We ran DFT (LDA) on zirconium cobalt nickel silicide (ZrCoNiSi2) [I-4m2] (under uniaxial strain of -2% in the [001] direction) and found that its mean density of states in a window of roughly ±0.2 eV centred on EF is 0.674 states/eV per atom, its spin polarisation in the vicinity of the Fermi level is -7.62 % and its maximum site-projected spin moment is 0.497 Bohr magnetons. We ran DFT-PBEsol on Si2CGe [Pmm2] (under uniaxial strain of -2.25% in the [010] direction) and found that its mean density of states in a window of roughly ±0.2 eV centred on EF is 0.123 states/eV per atom, its free-carrier plasma energy averaged over all directions is 1.994 eV and its directionally averaged resistivity–mean free path product is 58.63 10⁻¹⁶ Ω m². When ScLiGa2 [R-3m] (on the lattice of ScCuGa2) is calculated with MS-PBEl, the mean density of states in a window of roughly ±0.2 eV centred on EF is 0.377 states/eV per atom and the average band velocity magnitude at EF is 5.815 10⁵ m/s. When YPd2In [P63/mmc] (at 9 GPa) is calculated with vdW-DF3-opt1, the mean density of states in a window of roughly ±0.2 eV centred on EF is 0.548 states/eV per atom. When molybdenum diphosphide (MoP2) [Cmc2_1] (under uniaxial strain of -1% in the [100] direction) is calculated with DFT-HSE06, the mean density of states in a window of roughly ±0.2 eV centred on EF is 0.107 states/eV per atom. We ran DFT-PBEsol on manganese silicide (Mn5Si) [Cmmm] (P = 8 GPa) and found that its mean density of states in a window of roughly ±0.2 eV centred on EF is 1.197 states/eV per atom, its spin polarisation in the vicinity of the Fermi level is 38.67 % and its maximum site-projected spin moment is 2.024 Bohr magnetons. When CsCl-type cobalt monosilicide [Pm-3m] (shear strain of +2.25% between the [001] and [110] directions) is calculated with DFT-PBEsol, the mean density of states in a window of roughly ±0.2 eV centred on EF is 0.895 states/eV per atom, the average band velocity magnitude at EF is 2.557 10⁵ m/s, the spin polarisation in the vicinity of the Fermi level is -54.64 %, the maximum site-projected spin moment is 0.498 Bohr magnetons, the E_strained − E_unstrained is 1.356 meV atom⁻¹ and the tangential stress is 1.764 GPa. We ran DFT (LDA) on Ti2S2SeTe [P3m1] and found that its mean density of states in a window of roughly ±0.2 eV centred on EF is 0.385 states/eV per atom.